Calculated properties

Compound	Space group	System	Method	Distance from the O atom to its nearest neighbour, Al (charge +1) [Å]	Distance from the O atom to its nearest neighbour, Al (charge 0) [Å]	Distance from the O atom to its nearest neighbour, Al (charge -1) [Å]	Distance from the O atom to its nearest neighbour, Al (charge -2) [Å]
Al8SbAs7	F-43m	interstitial O, an ordered alloy	DD-RSH-CAM	1.80	1.89	1.90	1.95